Relaxed structures from a DFT study of Zn on Hf's site near the interface of amorphous HfO2 on amorphous InGaZnO4

They can include metastable forms and reference structures, such as a clean host or a free molecule. Learned potentials proposed many of the starting structures, and made any amorphous part.

A periodic cell (Ga20Hf39In20O160Zn21, charge -2), relaxed in r2SCAN:
260
Lattice="11 0 0 0 11 0 0 0 26.3517" pbc="T T T"
O 7.893 0.939 0.073
O 6.013 8.363 0.079
In 1.708 9.26 0.216
O 4.359 5.689 0.449
O 5.169 0.071 0.496
Ga 0.929 4.281 0.743
O 3.418 8.233 0.696
In 9.526 2.093 0.87
O 10.386 5.523 0.863
Zn 5.241 1.997 0.996
O 0.182 7.921 1.112
Zn 6.998 7.437 1.508
O 7.617 9.684 1.526
O 7.199 5.359 1.635
In 4.859 9.514 1.803
In 9.699 9.525 1.83
In 1.917 0.997 1.909
O 0.768 10.251 1.855
Zn 7.258 0.528 2.026
O 1.842 5.349 2.01
O 0.847 2.831 2.055
O 3.684 2.119 2.226
Ga 9.002 5.456 2.216
In 3.631 6.576 2.209
O 8.783 7.389 2.307
O 6.622 2.372 2.39
Ga 0.641 6.748 2.465
O 9.26 0.798 2.618
O 9.242 3.61 2.643
Zn 6.14 4.189 2.782
O 5.385 7.692 2.759
Zn 2.937 3.721 2.938
O 3.227 10.401 2.853
O 1.967 7.793 3.156
O 5.866 10.812 3.396
O 4.504 4.855 3.473
O 10.461 5.896 3.639
Ga 1.625 9.59 3.57
Zn 4.263 0.894 3.716
Zn 8.1 2.44 3.828
In 0.11 3.83 3.803
O 10.31 9.275 3.914
O 1.223 0.604 4.082
O 7.665 5.968 4.531
In 9.118 7.582 4.495
In 10.182 0.369 4.559
O 1.995 4.002 4.631
In 5.808 7.169 4.73
Ga 6.846 10.369 4.856
O 3.696 6.839 4.954
O 7.294 8.639 5.012
O 6.78 3.246 5.072
O 8.164 0.687 5.215
O 10.21 2.624 5.205
O 3.734 1.713 5.378
O 2.055 9.435 5.439
In 3.65 4.829 5.566
Ga 7.254 4.802 5.892
In 2.004 0.639 6.075
Zn 5.405 2.176 6.066
Ga 3.006 8.024 6.132
O 5.963 0.104 6.323
O 5.638 5.614 6.331
O 9.919 7.522 6.451
O 10.949 10.751 6.466
O 4.741 8.507 6.738
Zn 0.388 8.806 6.746
Ga 10.627 3.073 6.942
Ga 7.708 1.02 7.07
O 0.054 4.786 7.441
O 8.317 4.931 7.402
O 1.809 7.441 7.383
Ga 4.854 10.184 7.484
O 0.991 1.943 7.6
O 3.264 4.531 7.588
Ga 9.748 6.127 7.588
O 9.164 2.203 7.748
O 6.431 2.281 7.709
Zn 5.557 6.994 7.724
O 3.116 10.766 7.705
O 8.423 10.614 8.026
Zn 1.718 5.638 8.11
In 10.372 0.398 8.389
O 7.177 7.332 8.692
O 0.58 9.561 8.809
In 7.785 3.503 8.924
O 5.712 10.487 9.056
Zn 1.998 2.329 9.169
Ga 4.177 4.594 9.271
O 4.479 6.499 9.253
O 10.231 6.718 9.321
In 7.518 9.261 9.279
Ga 2.342 10.06 9.261
Zn 5.463 1.465 9.469
O 3.903 2.751 9.584
O 6.074 4.541 10.005
O 3.609 8.97 10.004
O 2.358 5.467 10.111
Ga 10.865 8.385 10.065
O 2.124 0.535 10.283
O 10.107 0.954 10.328
O 7.156 2.012 10.271
Ga 3.113 7.206 10.54
O 8.964 4.031 10.62
In 6.287 6.665 10.563
O 9.242 9.083 10.583
Ga 9.568 5.761 10.781
O 1.325 2.853 10.93
O 1.358 7.973 11.068
O 6.414 8.821 11.078
Ga 4.877 9.93 11.108
O 4.984 0.761 11.313
In 8.377 0.777 11.364
Zn 0.626 0.672 11.549
In 3.327 1.94 11.626
O 8.139 6.534 11.612
Zn 6.771 3.442 11.682
Ga 1.634 4.504 11.653
O 10.943 5.331 11.915
O 4.495 6.825 11.877
O 3.406 4.02 12.207
In 9.835 3.354 12.548
In 8.555 8.533 12.55
O 0.197 9.985 12.524
O 4.185 9.54 12.797
O 7.901 2.275 12.87
Ga 4.413 5.326 12.908
O 7.89 10.562 12.912
Ga 1.023 8.398 12.971
O 10.683 1.57 13.071
O 6.157 4.628 13.128
O 2.506 1.13 13.346
O 1.972 6.761 13.419
O 10.344 7.579 13.417
Zn 5.49 8.393 13.492
O 0.993 3.962 13.601
Zn 7.674 5.9 13.79
O 7.173 7.717 13.837
Zn 10.246 10.782 13.945
O 9.249 4.747 14.012
Hf 0.17 5.822 14.176
Zn 3.255 10.47 14.186
Hf 7.249 1.018 14.528
Hf 1.268 2.171 14.554
O 4.248 5.572 14.744
O 1.848 8.958 14.71
O 5.448 2.23 14.796
Hf 2.983 7.241 15.244
Hf 5.617 4.18 15.323
O 4.695 8.337 15.309
O 8.816 10.904 15.263
O 0.535 0.38 15.477
O 10.579 2.76 15.623
O 5.996 10.915 15.73
O 8.054 2.389 15.756
O 1.613 5.805 15.762
O 7.186 5.268 15.873
O 2.561 2.702 15.984
O 10.156 6.002 15.977
O 3.25 10.934 16.077
Hf 9.17 4.232 16.191
Hf 9.759 1.148 16.522
Hf 4.564 1.405 16.559
Hf 1.321 9.844 16.719
O 7.584 8.172 16.788
Hf 5.868 9.097 16.78
O 4.989 3.638 17.057
O 2.456 7.918 17.118
O 10.872 8.291 17.09
Hf 0.642 6.425 17.462
O 0.049 4.197 17.558
O 10.535 10.678 17.724
Hf 1.942 3.38 17.797
O 5.177 7.422 17.83
O 8.445 4.647 17.985
Hf 6.951 6.211 17.979
O 5.93 1.392 18.067
Hf 9.102 8.831 18.053
O 9.344 2.018 18.274
O 3.51 2.102 18.38
O 2.257 10.244 18.387
O 8.011 10.488 18.441
O 2.192 5.256 18.62
O 5.135 9.884 18.56
O 1.072 1.989 18.874
Hf 3.571 8.455 18.996
O 8.184 7.31 19.068
Hf 5.354 3.149 19.157
O 5.935 5.099 19.209
O 10.611 6.03 19.21
Hf 9.915 3.791 19.316
Hf 9.761 0.414 19.627
O 1.646 7.79 19.659
Hf 6.386 0.2 19.766
Hf 2.635 0.761 19.759
O 10.043 9.209 19.851
O 6.938 2.519 20.248
Hf 1.277 5.831 20.431
O 4.679 1.222 20.453
O 8.793 4.742 20.642
O 4.251 7.468 20.615
O 3.114 9.861 20.61
O 0.603 0.169 20.698
O 9.786 2.168 20.737
O 0.541 3.99 20.732
Zn 9.198 6.683 20.68
O 4.26 3.809 20.768
O 8.177 0.076 20.89
Hf 0.739 9.079 21.047
O 2.385 1.957 21.447
O 6.049 9.79 21.422
Hf 4.534 5.669 21.641
O 0.136 7.055 21.728
Hf 0.468 2.163 21.837
Hf 7.659 3.628 21.826
O 8.096 7.654 21.938
O 2.471 5.888 22.049
O 6.425 5.258 22.063
Hf 4.227 2.291 22.325
Hf 4.208 9.184 22.257
Hf 7.982 9.603 22.325
O 2.103 8.662 22.595
O 10.143 9.521 22.552
O 4.112 0.168 22.852
O 6.23 2.467 22.973
O 5.025 7.333 23.109
O 4.114 4.239 23.224
O 8.549 5.153 23.228
O 8.863 2.625 23.259
O 0.673 0.741 23.477
O 0.528 3.297 23.536
Hf 7.187 6.652 23.498
Hf 1.447 6.972 23.452
O 8.521 10.994 24.013
O 7.209 8.719 24.055
O 3.334 2.05 24.328
Hf 9.81 4.151 24.342
Hf 10.421 10.368 24.361
Hf 7.396 1.865 24.546
O 10.938 5.966 24.508
O 3.932 9.221 24.54
O 6.143 0.244 24.589
O 2.865 6.332 24.734
O 5.815 5.724 24.847
Hf 4.16 0.181 24.887
O 0.594 8.566 24.879
Hf 1.285 1.964 25.02
Hf 4.061 4.28 25.201
Hf 4.525 7.35 25.307
O 8.299 6.527 25.425
O 8.329 3.455 25.66
Hf 7.296 9.92 25.746
O 5.607 3.04 25.774
O 10.818 0.73 25.93
Hf 10.084 7.188 25.861
O 9.321 9.22 25.912
O 10.838 3.228 25.982
O 2.399 0.33 26.133
O 2.32 3.619 26.054
Zn 6.999 4.832 26.12

A periodic cell (Ga20Hf39In20O160Zn21, charge +4), relaxed in r2SCAN:
260
Lattice="11 0 0 0 11 0 0 0 26.3517" pbc="T T T"
O 7.822 0.888 0.118
O 5.932 8.372 0.064
In 1.651 9.27 0.181
O 4.234 5.701 0.421
O 5.135 0.069 0.472
Ga 0.919 4.295 0.746
O 3.345 8.223 0.702
O 10.305 5.49 0.756
In 9.472 2.097 0.904
Zn 5.228 2.013 1.001
O 0.137 7.919 1.088
Zn 6.99 7.447 1.449
O 7.553 9.668 1.556
O 7.148 5.329 1.663
In 4.804 9.509 1.802
In 9.697 9.552 1.826
O 0.768 10.257 1.839
In 1.907 1.004 1.935
Zn 7.225 0.517 2.047
O 1.815 5.407 1.969
O 0.906 2.88 2.087
O 3.696 2.114 2.221
Ga 8.983 5.441 2.177
O 8.742 7.392 2.245
O 6.689 2.365 2.345
In 3.61 6.578 2.31
Ga 0.637 6.796 2.467
O 9.233 0.732 2.591
O 9.246 3.594 2.634
O 5.384 7.694 2.732
Zn 6.17 4.155 2.92
O 3.226 10.414 2.873
Zn 2.902 3.691 2.955
O 1.95 7.824 3.169
O 5.88 10.857 3.375
O 4.476 4.819 3.458
O 10.415 5.917 3.567
Ga 1.61 9.611 3.589
Zn 4.245 0.9 3.738
In 0.094 3.86 3.822
Zn 8.156 2.459 3.912
O 10.296 9.262 3.893
O 1.201 0.604 4.082
O 7.649 5.98 4.519
In 9.105 7.582 4.5
In 10.171 0.344 4.583
O 1.977 4.06 4.629
In 5.809 7.208 4.735
O 3.695 6.851 4.9
Ga 6.84 10.39 4.863
O 6.728 3.291 5.031
O 7.296 8.666 4.982
O 8.152 0.717 5.215
O 10.159 2.644 5.195
O 3.716 1.73 5.383
O 2.053 9.453 5.449
In 3.644 4.848 5.579
Ga 7.238 4.833 5.9
In 1.995 0.635 6.093
Zn 5.388 2.179 6.082
Ga 2.995 8.021 6.107
O 5.966 0.102 6.343
O 5.621 5.642 6.327
O 9.908 7.524 6.454
O 10.935 10.759 6.484
O 4.739 8.495 6.725
Zn 0.379 8.809 6.756
Ga 10.605 3.08 6.942
Ga 7.714 1.008 7.088
O 8.305 4.926 7.403
O 1.81 7.443 7.372
O 0.043 4.785 7.454
Ga 4.849 10.163 7.486
O 0.966 1.947 7.613
O 3.271 4.546 7.606
Ga 9.741 6.128 7.59
O 6.412 2.263 7.736
Zn 5.542 6.998 7.741
O 3.133 10.789 7.728
O 9.146 2.205 7.759
Zn 1.711 5.643 8.098
O 8.434 10.629 8.072
In 10.379 0.426 8.432
O 7.187 7.317 8.7
O 0.571 9.581 8.816
In 7.799 3.506 8.934
O 5.728 10.447 9.081
Zn 1.994 2.339 9.16
Ga 4.189 4.592 9.282
O 4.514 6.493 9.304
O 10.222 6.721 9.338
In 7.581 9.223 9.28
Ga 2.329 10.073 9.264
Zn 5.495 1.488 9.428
O 3.916 2.73 9.555
O 6.092 4.518 10.022
O 3.602 8.962 9.982
O 2.369 5.486 10.125
Ga 10.877 8.381 10.052
O 2.128 0.538 10.309
O 7.156 1.995 10.299
O 10.091 1.019 10.391
Ga 3.133 7.207 10.544
In 6.344 6.627 10.557
O 9.269 9.11 10.618
O 8.924 4.04 10.669
Ga 9.595 5.755 10.801
Ga 4.925 9.929 10.944
O 1.359 2.854 10.96
O 1.368 7.995 11.074
O 6.445 8.808 11.131
O 5.018 0.758 11.242
In 8.345 0.72 11.383
Zn 0.622 0.733 11.567
In 3.356 1.951 11.577
Zn 6.846 3.446 11.706
Ga 1.688 4.521 11.662
O 8.182 6.547 11.663
O 10.955 5.278 11.947
O 4.561 6.881 11.935
O 3.497 4.033 12.133
In 9.861 3.345 12.54
O 0.229 10.048 12.55
In 8.669 8.552 12.604
O 4.34 9.676 12.734
O 7.984 2.248 12.901
Ga 4.512 5.302 12.874
Ga 1.052 8.439 12.947
O 8.018 10.575 13.038
O 10.846 1.691 13.25
O 6.238 4.619 13.16
Zn 5.595 8.393 13.264
O 2.715 1.189 13.39
O 2.006 6.789 13.395
O 10.411 7.591 13.454
O 1.18 4.041 13.641
Zn 7.744 5.9 13.739
O 7.233 7.746 13.87
Zn 10.379 10.855 14.002
O 9.355 4.738 14.077
Hf 0.228 5.824 14.19
Zn 3.361 10.486 14.16
Hf 1.503 2.274 14.54
Hf 7.498 1.036 14.63
O 1.94 9.017 14.645
O 4.284 5.58 14.701
O 5.735 2.296 15.026
Hf 3.075 7.244 15.115
O 4.802 8.338 15.115
Hf 5.648 4.263 15.406
O 9.066 10.987 15.395
O 0.76 0.496 15.524
O 8.534 2.459 15.727
O 7.288 5.307 15.817
O 1.738 5.822 15.772
O 6.182 10.904 15.757
O 2.967 2.715 15.916
O 10.314 5.99 16.058
O 3.445 10.857 16.08
O 0.205 2.994 16.163
Hf 9.138 4.372 16.264
Hf 10.08 1.268 16.628
Hf 4.665 1.359 16.576
Hf 1.385 9.86 16.633
Hf 5.898 9.059 16.655
O 7.561 8.033 16.793
O 2.552 7.951 17.012
O 10.954 8.329 16.987
O 5.277 3.994 17.281
Hf 0.902 6.603 17.409
Hf 1.907 3.279 17.617
O 10.529 10.622 17.727
O 5.127 7.408 17.758
Hf 9.117 8.769 17.95
O 10.759 4.367 18.002
O 6.021 1.434 18.13
O 8.196 4.552 18.054
Hf 6.848 6.186 18.078
O 3.566 2.165 18.341
O 2.283 10.178 18.339
O 9.277 1.867 18.358
O 5.09 9.847 18.448
O 7.941 10.299 18.433
O 1.109 1.804 18.605
O 2.151 5.099 18.561
O 10.585 5.62 18.808
Hf 3.547 8.446 18.926
O 8.272 7.208 19.054
Hf 5.463 3.195 19.2
O 1.546 7.607 19.44
Hf 9.424 3.585 19.548
Hf 9.699 0.268 19.64
O 5.802 5.355 19.553
Hf 2.606 0.754 19.653
Hf 6.305 10.986 19.68
O 10.023 9.093 19.793
O 7.268 3 20.184
O 4.842 1.269 20.441
Hf 1.23 5.613 20.38
O 0.607 0.094 20.605
O 4.173 7.516 20.602
O 3.029 9.826 20.559
O 4.268 3.756 20.745
O 0.373 3.85 20.662
O 8.04 0.036 20.835
O 9.751 1.96 20.834
Zn 9.138 6.812 20.794
Hf 0.752 9.021 20.92
O 8.883 4.879 20.957
O 2.373 1.918 21.344
O 5.956 9.704 21.39
Hf 4.545 5.672 21.472
O 0.062 6.939 21.51
Hf 0.457 2.072 21.852
O 2.427 5.804 21.931
O 8.01 7.678 22.044
Hf 7.565 3.801 22.061
O 6.35 5.381 22.196
Hf 4.118 9.139 22.245
Hf 4.202 2.265 22.283
Hf 7.911 9.657 22.352
O 2.005 8.561 22.507
O 10.067 9.534 22.478
O 4.086 0.143 22.816
O 6.2 2.478 22.97
O 4.095 4.233 23.152
O 4.942 7.36 23.152
O 8.807 2.672 23.325
Hf 1.365 6.884 23.379
O 0.689 0.687 23.465
O 0.484 3.258 23.527
O 8.358 5.166 23.523
Hf 7.058 6.76 23.624
O 8.473 0.016 24.004
O 7.089 8.805 24.058
O 3.318 2.056 24.295
Hf 10.387 10.345 24.331
Hf 9.809 4.114 24.418
O 10.807 5.989 24.426
O 3.769 9.229 24.538
O 6.078 0.263 24.591
Hf 7.345 1.87 24.584
O 2.76 6.289 24.664
O 0.529 8.546 24.836
Hf 4.091 0.179 24.877
O 5.684 5.726 24.936
Hf 1.248 1.936 25.035
Hf 3.999 4.234 25.123
Hf 4.356 7.366 25.331
O 8.133 6.68 25.55
O 5.591 3.047 25.755
O 8.306 3.409 25.752
Hf 7.235 9.928 25.757
O 10.748 0.71 25.888
Hf 10.019 7.203 25.861
O 9.264 9.243 25.918
O 10.825 3.189 26.01
O 2.277 3.618 26.012
O 2.359 0.358 26.128
Zn 6.936 4.775 26.155

A periodic cell (Ga20Hf39In20O160Zn21, charge -1, net moment 1 μB), relaxed in r2SCAN:
260
Lattice="11 0 0 0 11 0 0 0 26.3517" pbc="T T T"
O 7.872 0.927 0.042
O 5.944 8.369 0.04
In 1.659 9.276 0.178
O 4.229 5.698 0.423
O 5.146 0.053 0.465
Ga 0.905 4.276 0.744
O 3.353 8.237 0.7
O 10.321 5.501 0.786
In 9.478 2.112 0.902
Zn 5.235 1.988 1.008
O 0.164 7.914 1.075
Zn 6.984 7.464 1.487
O 7.577 9.681 1.506
O 7.167 5.372 1.663
In 4.814 9.52 1.808
In 9.675 9.543 1.83
O 0.743 10.254 1.823
In 1.893 0.997 1.938
O 0.817 2.828 2.043
O 1.793 5.356 2.002
Zn 7.248 0.517 2.059
O 3.675 2.112 2.217
Ga 8.981 5.471 2.21
O 6.65 2.375 2.344
In 3.6 6.566 2.253
O 8.782 7.418 2.276
Ga 0.624 6.772 2.458
O 9.254 0.763 2.592
O 9.23 3.614 2.642
O 5.363 7.7 2.737
Zn 6.158 4.175 2.86
O 3.195 10.401 2.857
Zn 2.934 3.705 2.958
O 1.942 7.803 3.16
O 5.841 10.819 3.394
O 4.483 4.861 3.45
O 10.433 5.908 3.604
Ga 1.581 9.594 3.583
Zn 4.231 0.885 3.735
In 0.103 3.847 3.806
Zn 8.101 2.457 3.851
O 10.332 9.287 3.905
O 1.207 0.603 4.078
O 7.662 5.998 4.509
In 9.119 7.601 4.492
In 10.174 0.381 4.578
O 1.988 4.019 4.631
In 5.804 7.209 4.725
O 3.685 6.852 4.941
Ga 6.831 10.398 4.86
O 6.733 3.305 5.014
O 7.302 8.673 4.99
O 8.15 0.731 5.198
O 10.205 2.636 5.207
O 3.716 1.716 5.384
O 2.04 9.444 5.45
In 3.66 4.836 5.57
Ga 7.253 4.837 5.878
In 1.993 0.646 6.095
Zn 5.386 2.209 6.069
Ga 3.003 8.034 6.136
O 5.971 0.133 6.333
O 5.643 5.652 6.325
O 9.932 7.552 6.448
O 10.943 10.79 6.489
O 4.747 8.527 6.72
Zn 0.393 8.843 6.758
Ga 10.636 3.093 6.945
Ga 7.722 1.05 7.072
O 0.071 4.807 7.435
O 8.326 4.958 7.382
O 1.822 7.471 7.415
Ga 4.861 10.198 7.484
O 0.988 1.964 7.644
O 3.275 4.54 7.601
Ga 9.764 6.146 7.573
O 6.441 2.317 7.694
Zn 5.575 7.026 7.72
O 3.128 10.787 7.728
O 9.173 2.234 7.766
O 8.45 10.661 8.046
Zn 1.734 5.654 8.1
In 10.387 0.453 8.446
O 7.2 7.355 8.699
O 0.602 9.614 8.831
In 7.79 3.545 8.913
O 5.726 10.486 9.062
Zn 2.014 2.351 9.198
O 4.496 6.527 9.249
Ga 4.204 4.614 9.267
O 10.263 6.723 9.322
In 7.554 9.282 9.272
Ga 2.371 10.089 9.29
Zn 5.475 1.466 9.441
O 3.921 2.762 9.598
O 6.088 4.571 10.024
Ga 10.899 8.391 10.037
O 2.392 5.468 10.139
O 3.631 8.994 10.056
O 2.155 0.555 10.334
O 7.147 2.054 10.268
O 10.082 1.014 10.419
Ga 3.148 7.214 10.54
O 8.988 4.043 10.625
In 6.328 6.691 10.558
O 9.29 9.103 10.598
Ga 9.624 5.761 10.781
O 1.336 2.842 11.005
O 1.377 7.988 11.069
O 6.494 8.856 11.116
Ga 4.926 9.926 11.125
In 8.277 0.726 11.334
O 5.059 0.755 11.332
Zn 0.627 0.754 11.582
In 3.398 1.936 11.614
O 8.192 6.522 11.636
Zn 6.791 3.442 11.681
Ga 1.695 4.511 11.672
O 4.546 6.837 11.871
O 10.977 5.297 11.954
O 3.465 4.009 12.23
In 9.842 3.341 12.507
In 8.625 8.528 12.542
O 0.289 10.07 12.579
O 4.288 9.539 12.85
O 7.944 2.254 12.878
Ga 4.499 5.324 12.868
Ga 1.071 8.441 12.947
O 8.044 10.583 13.023
O 6.223 4.613 13.153
O 10.773 1.684 13.283
O 2.661 1.189 13.41
O 2.03 6.81 13.405
O 10.419 7.604 13.444
Zn 5.636 8.463 13.562
O 1.131 4.029 13.685
Zn 7.754 5.884 13.724
O 7.288 7.716 13.867
Zn 10.259 10.828 13.946
O 9.352 4.731 14.071
Hf 0.25 5.843 14.187
Zn 3.384 10.513 14.208
Hf 7.418 1.027 14.583
Hf 1.431 2.244 14.553
O 4.318 5.622 14.707
O 1.942 9.017 14.699
O 5.655 2.275 14.918
Hf 3.123 7.305 15.149
Hf 5.648 4.236 15.355
O 4.828 8.37 15.376
O 8.967 10.947 15.378
O 0.662 0.479 15.545
O 8.437 2.433 15.71
O 6.107 10.93 15.745
O 7.27 5.253 15.841
O 1.761 5.869 15.762
O 2.836 2.722 15.955
O 10.335 5.958 16.06
O 3.332 10.957 16.117
O 0.076 2.965 16.176
Hf 9.172 4.33 16.242
Hf 9.963 1.228 16.599
Hf 4.649 1.422 16.588
Hf 1.392 9.879 16.628
O 7.626 7.9 16.746
Hf 6.051 9.134 16.873
O 10.97 8.314 16.98
O 2.591 7.928 17.064
O 5.179 3.75 17.165
Hf 0.932 6.601 17.416
Hf 1.835 3.222 17.673
O 10.395 10.584 17.708
O 5.263 7.509 17.947
Hf 9.103 8.719 17.92
O 10.763 4.336 18.011
O 8.23 4.504 18.026
O 6.008 1.425 18.124
Hf 6.926 6.188 18.051
O 7.593 10.042 18.217
O 9.219 1.805 18.364
O 3.504 2.143 18.377
O 2.179 10.139 18.39
O 4.936 9.956 18.504
O 2.151 5.059 18.562
O 1.035 1.725 18.651
O 10.607 5.6 18.795
Hf 3.564 8.434 18.966
O 8.353 7.166 19.057
Hf 5.459 3.197 19.201
O 5.826 5.25 19.393
Hf 9.4 3.548 19.542
O 1.54 7.569 19.452
Hf 9.856 0.273 19.649
Hf 6.285 0.005 19.68
Hf 2.639 0.705 19.686
O 10.034 9.123 19.754
O 7.257 2.933 20.183
O 4.814 1.264 20.448
Hf 1.229 5.603 20.388
O 0.381 3.841 20.639
O 4.156 7.465 20.628
O 3.057 9.804 20.579
O 0.659 0.069 20.661
O 8.112 10.933 20.664
O 9.779 1.94 20.848
O 4.29 3.768 20.779
Zn 9.14 6.76 20.826
O 8.875 4.841 20.912
Hf 0.727 8.98 20.951
O 2.38 1.934 21.325
O 5.974 9.739 21.397
O 0.051 6.927 21.51
Hf 4.504 5.66 21.567
Hf 0.484 2.095 21.864
Hf 7.537 3.81 22.037
O 2.389 5.777 21.964
O 8.012 7.694 22.009
O 6.361 5.417 22.122
Hf 4.199 2.269 22.317
Hf 4.133 9.155 22.281
Hf 7.921 9.649 22.312
O 10.123 9.509 22.443
O 2.02 8.546 22.504
O 4.067 0.145 22.823
O 6.186 2.479 22.933
O 4.084 4.237 23.204
O 4.94 7.367 23.152
O 8.781 2.68 23.317
O 0.695 0.702 23.45
Hf 1.374 6.887 23.42
O 0.484 3.276 23.516
O 8.371 5.179 23.457
Hf 7.065 6.762 23.611
O 8.503 0.012 23.923
O 7.124 8.804 24.04
O 3.294 2.034 24.284
Hf 10.38 10.352 24.315
Hf 9.776 4.123 24.394
O 10.812 5.984 24.432
O 3.79 9.23 24.54
O 6.101 0.26 24.559
Hf 7.32 1.891 24.602
O 2.765 6.321 24.672
O 0.547 8.539 24.821
Hf 4.115 0.179 24.884
O 5.738 5.724 24.888
Hf 1.255 1.936 25.031
Hf 4.043 4.255 25.187
Hf 4.407 7.35 25.363
O 8.175 6.67 25.527
O 5.572 2.979 25.721
O 8.292 3.464 25.736
Hf 7.242 9.94 25.758
O 10.774 0.7 25.86
Hf 10.028 7.212 25.859
O 9.286 9.248 25.872
O 10.81 3.195 25.979
O 2.279 3.612 26.017
O 2.37 0.359 26.129
Zn 7.014 4.908 26.14
